{"compound": "In2ScYN4", "space_group": "Pmm2, orthorhombic", "system": "ε_[100] = +1.6%, uniaxial", "method": "PBE", "volume [Å³ per atom]": 13.2}